Calculated properties

* α-alumina (space group No. 167), C at an interstitial site, total magnetization (μB): 1 for q = +3, 0 for q = +2: HISS (remark: the same atoms are lower as another defect; such barriers missed their lab check, and real ones can be far lower) Marcus barrier for electron capture in charge state +3 1.16 eV, hole capture barrier E_b (classical, CCD, initial charge state q = +2) 0.03 eV, activation barrier for capture of a hole at charge +2, Marcus model 0.01 eV
* IGZO (InGaZnO4) (space group No. 10), S on the O site, with an ordered cation distribution, O site with local environment 2 Ga + 2 Zn, mean neighbour distance 2.03 Å, net spin moment 1 μB when the charge is +1 and 0 μB when it is 0, in a metastable geometry when it is 0: r2SCAN (remark: one charge is never the lowest (negative U); from an extrapolated curve; such barriers missed their lab check, and real ones can be far lower) Marcus barrier for electron capture in charge state +1 0.54 eV, hole capture barrier E_b (classical, CCD, initial charge state q = 0) 0.04 eV, activation barrier for capture of a hole at charge 0, Marcus model 0.04 eV
* monoclinic HfO2 (space group P21/c), Os on Hf's site, net spin 3 μB at charge +1 and 2 μB at charge 0: r2SCAN (remark: such barriers missed their lab check, and real ones can be far lower) Marcus barrier for electron capture in charge state +1 0.98 eV
* diamond cubic silicon, Zr at an interstitial site, total magnetization (μB): 2 for q = +2, 3 for q = +1: HSE06 (remark: the spin is unsure; such barriers missed their lab check, and real ones can be far lower) Marcus barrier for electron capture in charge state +2 2.14 eV, activation barrier for capture of a hole at charge +1, Marcus model 0.13 eV